Simulation summary

At the r2SCAN level, SnSi₂ [#74] (at 3 GPa) shows an average DOS within approximately ±0.2 eV of the Fermi level of 0.115 states/eV per atom.